Simulation summary

* Al4PAsSb2 (space group Amm2, No. 38): PET-OMAD-S (machine-learned potential) (remark: without LO-TO splitting) ω_max(Γ) 372 cm-1
* AuMgAs (space group P6_3mc, No. 186): PBEsol V/N 19.2 Å³/atom
* PbLu2I2 (space group R-3m, No. 166), -2.25% (0001) biaxial strain: rVV10 V/N 33.6 Å³/atom
* Ba2PtH4 (space group I4/mmm), on the lattice of Sr2PtH4: r2SCAN calculated minimum vertical band gap 2.248 eV